Simulation summary

Calculations on MgLaRhSi₂ (space group I4̄m2, tetragonal) with EV93 yield a density of states within about 0.4 eV of the Fermi level of 0.489 states/eV per atom.